4H-SiC, manganese on the silicon site, 4H polytype, charge -1, spin 2, on the quasi-cubic site of Si, about Cs symmetry, nucleus: C with 3 Si at 1.85 to 1.87 Å and 1 Mn at 2.01 Å, 2.01 Å from the atom with the most spin by r²SCAN on HSE06 geometries (remark: in a test radical the isotropic part was over 25% off the all-electron value) → isotropic HFCC for ¹³C -14.2 MHz, anisotropic ¹³C HFC A_aniso (A∥ = A_iso + 2A_aniso) -2.24 MHz